Simulation summary

Q: What does Boltzmann equation in PET-MAD, on a structure that the potential relaxed and DFT didn't give for zinc-blende CdS (F-43m) (temperature: 300)?
A: The wave-like tunneling fraction of κL at 300 K from the Boltzmann transport equation with a machine learning potential is 1.35 %, the Γ_4ph/Γ_total of heat-carrying modes (300 K, BTE, ML potential) is 42.5 %, the phonon mean free path at 50% cumulative lattice thermal conductivity at 300 K (BTE, machine-learning potential) is 143.4 nm, the a-axis lattice thermal conductivity at 300 K (BTE, machine-learned potential) is 13.59 W m⁻¹ K⁻¹, the lattice thermal conductivity along the b axis at 300 K from the Boltzmann transport equation with a machine-learning potential is 13.59 W m⁻¹ K⁻¹ and the c-axis lattice thermal conductivity at 300 K from the Boltzmann transport equation with a machine-learned potential is 13.59 W m⁻¹ K⁻¹.
In experiments on CdS (greenockite, P63mc), the thermal conductivity is 14 W/(m K) (in the basal plane) and the thermal conductivity is 16 W/(m K) (along c).

Q: What does Boltzmann equation in PET-MAD, on a structure that the potential relaxed and DFT didn't give for zinc germanium nitride (ZnGeN₂) (P4̄m2, tetragonal) (temperature: 300)?
A: The wave-like tunneling fraction of κL at 300 K from the Boltzmann transport equation with a machine learning potential is 0.00 %, the Γ_4ph/Γ_total of heat-carrying modes (300 K, BTE, ML potential) is 3.0 %, the phonon mean free path at 50% cumulative lattice thermal conductivity at 300 K (BTE, machine-learning potential) is 213.5 nm, the a-axis lattice thermal conductivity at 300 K (BTE, machine-learned potential) is 75.82 W m⁻¹ K⁻¹, the lattice thermal conductivity along the b axis at 300 K from the Boltzmann transport equation with a machine-learning potential is 75.82 W m⁻¹ K⁻¹ and the c-axis lattice thermal conductivity at 300 K from the Boltzmann transport equation with a machine-learned potential is 63.90 W m⁻¹ K⁻¹.